Calculated properties

1. Li4V2MoWO8 [P-1]: TPSS (remark: doubtful: it includes the strain energy of another functional's geometry) formation energy per atom -2.0 eV per atom
2. scotlandite (lead(II) sulfite): DFT-LDA (remark: doubtful: it includes the strain energy of another functional's geometry) formation energy per atom -1.6 eV per atom [observed: PbSO3 (phase not stated): formation enthalpy -669.9 kJ/mol, or -1.389 eV/atom (298 K)]